Within r2SCAN+rVV10, the band of the antisymmetric deformation of SiH3 bonded to Si (2 modes per cell) at the reacting site after the step SiH4(g) → SiH3* + H* (at two neighbouring top atoms (bare Si and bare Si)) on otherwise H-covered Si(111) (1.2 nm² cell) (remark: not checked against measurements; this method's intensities are noisy on Si and Ge, and weak ones by twofold or more; the product may have lower forms) is found to have an I_IR per cell (E ⊥ surface) of 0.1 km/mol.
Within PBEsol, the band of the skeletal bend at CH bonded to two C and Hf (the lower in wavenumber of 2 such; 2 modes per cell) at the reacting site before the step O-H* + O-Hf(C5H5)(NMe2)2* → (O)2Hf(C5H5)(NMe2)* + HNMe2 (earlier: HfCp(NMe2)3 binds at O-H and loses NMe2 as HNMe2) on a-SiO₂ surface at a coverage of 4.1 OH/nm² (cell area 1.5 nm²) (remark: not checked against measurements; one small patch, and a learned potential made the glass; rough, from few k-points) is found to have a sum of the two in-plane components of the infrared intensity per cell of 8.9 km/mol.
The band of the C-C stretch of CH bonded to two C and Hf (mixed with the skeletal bend at Hf bonded to five C and three N; the lower in wavenumber of 2 such; one mode per cell) at the reacting site after the step N-H* + HfCp(NMe2)3 → N-Hf(C5H5)(NMe2)2* + HNMe2 on β-Si₃N₄(0001) with surface densities of 6.0 nm⁻² for NH₂ and 6.0 nm⁻² for NH (cell area 1.5 nm²) was studied in rev-vdW-DF2 (remark: not checked against measurements; the product may have lower forms), where its I_IR per cell (E ⊥ surface) equals 0.1 km/mol.